crystal & system & method & remark & result \\
\hline
Ru(0001), with a quarter layer of O in hcp hollows (2×2) & C atom (bonded to 3 H and C; one of 3 alike) of intact adsorbed tBuNH2, coverage 0.99 per nm² & r2SCAN ΔSCF on r2SCAN+rVV10 geometries & not checked against measurements; the hole is probably overscreened in this small cell & core-level C 1s binding-energy shift (relative to C bonded to 3 H and C in gaseous tBuNH2, after adding the adsorbate-free surface's work function) -0.55 eV; final-state (screening) part of the C 1s shift (relative to C bonded to 3 H and C in gaseous tBuNH2, after adding the adsorbate-free surface's work function) -1.74 eV \\
α-cristobalite SiO2(101) with 4.9 single silanols per nm² & C atom (in C2H6NSi; bonded to 3 H and N) of the adsorbed product of the step O-SiH(NMe2)2* → O-SiH(NMeCH2)* + HNMe2 (earlier: SiH(NMe2)3 binds at O-H and loses NMe2 as HNMe2), coverage 0.61 per nm² & r2SCAN ΔSCF on r2SCAN+rVV10 geometries & not checked against measurements; the product may have lower forms & core-level C 1s binding-energy shift (relative to C bonded to 3 H and N in gaseous SiH(NMe2)3) 0.29 eV; initial-state part of the C 1s shift (relative to C bonded to 3 H and N in gaseous SiH(NMe2)3) 0.83 eV; final-state (screening) part of the C 1s shift (relative to C bonded to 3 H and N in gaseous SiH(NMe2)3) -0.54 eV \\
hydroxylated monoclinic HfO2(-111), with 2.3 terminal OH and 2.3 bridging OH per nm² & C atom (in C4H12NSi; bonded to 3 H and Si; one of 2 alike) of the adsorbed product of the step O-H* + SiMe2(NMe2)2 → O-SiMe2(NMe2)* + HNMe2, coverage 0.76 per nm² & PBEsol ΔSCF on r2SCAN+rVV10 geometries & not checked against measurements; the product may have lower forms & core-level C 1s binding-energy shift (relative to C bonded to 3 H and Si in gaseous SiMe2(NMe2)2) -0.26 eV \\
bare alpha-Al$_{2}$O$_{3}$ (0001) & C atom (in C4H10Ga; bonded to 3 H and C; C-C 1.54 Å) of reacted GaEt3 (split into C4H10Ga (on Al and O) and C2H5 (on Al)), areal coverage of 0.73 per square nanometer & HSE06 ΔSCF on r2SCAN+rVV10 geometries & not checked against measurements; other products may be lower & core-level C 1s binding-energy shift (relative to C bonded to 3 H and C in gaseous GaEt3) -0.32 eV \\
SiO2 on the polar faces of 4H-SiC (model 3) & C atom (bonded to 4 Si at 1.90 to 1.96 Å; 1.9 Å from the defect's centre; 1.2 Å into the 4H-SiC from the interface at the Si face (0001) of 4H-SiC) at a Si dangling bond (backed by three C) (charge 0; spin moment 1 μB; 0.7 Å into the 4H-SiC from the interface at the Si face (0001) of 4H-SiC) in a stack & PBEsol ΔSCF on HSE06 geometries & atoms' shifts narrowly missed their lab check; one small model of the interface; the mean of any spin-split line & core-level C 1s binding-energy shift (relative to the same atom without the defect) 0.04 eV \\
Ir(111), with a quarter layer of O in fcc hollows (2×2) & C atom (in CH3In; bonded to 3 H and In) of reacted InMe3 (split into CH3In (on Ir) and 2 × CH3 (on Ir)), coverage 0.98 per nm² & PBEsol ΔSCF on r2SCAN+rVV10 geometries & not checked against measurements; other products may be lower & core-level C 1s binding-energy shift (relative to C bonded to 3 H and In in gaseous InMe3, after adding the adsorbate-free surface's work function) 0.20 eV \\
hydrogen-passivated Si(100)-2×1 surface with a single H on every dimer atom & C atom (in C5H6F3O2; bonded to H and 2 C) of reacted trifluoroacetylacetone (enol) (turned into C5H6F3O2 (with H from the slab, on Si)), areal coverage of 0.85 per square nanometer & PBEsol ΔSCF on r2SCAN+rVV10 geometries & not checked against measurements; other products may be lower & core-level C 1s binding-energy shift (relative to C bonded to H and 2 C in gaseous Htfac) -2.05 eV \\
pristine surface of amorphous InGaZnO$_{4}$ & C atom (bonded to 2 H, C and Zn, and to Zn of the surface) of intact adsorbed ZnEt2, areal coverage of 0.86 per square nanometer & PBEsol ΔSCF on r2SCAN+rVV10 geometries & not checked against measurements; one small patch, and a learned potential made the glass; at best metastable, as a reacted form is lower & core-level C 1s binding-energy shift (relative to C bonded to 2 H, C and Zn in gaseous ZnEt2) 0.72 eV \\
Mo(110), with half a layer of O in threefold hollows (2×1) & C atom (in C2H5; bonded to 3 H and C) of reacted AlEt3 (split into C4H10Al (on O) and C2H5 (on Mo)), coverage 0.89 per nm² & r2SCAN ΔSCF on r2SCAN+rVV10 geometries & not checked against measurements; other products may be lower & core-level C 1s binding-energy shift (relative to C bonded to 3 H and C in gaseous AlEt3, after adding the adsorbate-free surface's work function) -1.07 eV; initial-state part of the C 1s shift (relative to C bonded to 3 H and C in gaseous AlEt3, after adding the adsorbate-free surface's work function) 1.23 eV; final-state (screening) part of the C 1s shift (relative to C bonded to 3 H and C in gaseous AlEt3, after adding the adsorbate-free surface's work function) -2.30 eV \\